We ran r2SCAN+rVV10 on a Ga atom (in C4H10Ga; bonded to 2 C, and to 2 O of the surface) of reacted GaEt3 (split into C4H10Ga (on Al and O) and C2H5 (on Al)) on bare α-Al2O3(0001) (coverage 0.73 per nm²) (remark: other products may be lower) and found that its shortest bond length Ga-C is 1.97 Å, its longest bond length Ga-C is 2.29 Å, its shortest bond length Ga-O (to the surface) is 1.91 Å, its longest bond length Ga-O (to the surface) is 1.94 Å and its height above the adsorbate-free surface's top heavy atom is 1.3 Å.
We ran r2SCAN+rVV10 on a Ga atom (in C4H10Ga; bonded to 2 C, and to F of the surface) of reacted GaEt3 (split into C4H10FGa (with F from the slab, with no bond to the surface) and C2H5 (on Si)) on Si(100)-(2×1) with two F atoms per dimer, one at each end (at a coverage of 0.85/nm²) (remark: other products may be lower) and found that its shortest bond length Ga-C is 1.94 Å, its longest bond length Ga-C is 1.95 Å, its bond length Ga-F (to the surface) is 1.86 Å and its height above the adsorbate-free surface's top heavy atom is 0.8 Å.